crystal, symmetry, case, theory, median free path (heat carriers) [nm], median speed (heat carriers) [km/s], median lifetime (heat carriers) [ps]
CuGd2RbS4, "Cmcm, No. 63", calculated at 600 K, r2SCAN, 18, 2.1, 7.2
ZnFeF4, Cmmm, at 300 K, r²SCAN+U, 14, 2.7, 4.5
CrAlNiO4, "P4_122, No. 91", calculated at 600 K, r²SCAN+U, 85, 4.4, 18
wurtzite boron arsenide, "P6_3mc, No. 186", calculated at 300 K, r2SCAN, 1000, 3.3, 240
defect chalcopyrite CdGa2S4, I-4, at 600 K, r2SCAN, 56, 2.3, 20
monoclinic barium magnesium disilicate, -, calculated at 300 K, r2SCAN, 28, 2.7, 9.6
InSiP3, "Pnma, No. 62", calculated at 600 K, r2SCAN, 9.1, 3.0, 3.3
K2Na2CeO4, C2/m, at 600 K, r2SCAN, 13, 2.9, 3.9
magnesium orthogermanate, "Pnma, No. 62", calculated at 300 K, r2SCAN, 34, 4.0, 8.0
niobium oxide triiodide, "C2, No. 5", calculated at 300 K, r²SCAN+rVV10, 9.7, 2.4, 5.3
BiAgO2, "P2_1/m, No. 11", calculated at 300 K, r²SCAN+rVV10, 43, 1.9, 21
Zn2PN3, Cmc21, at 600 K, r2SCAN, 120, 4.0, 25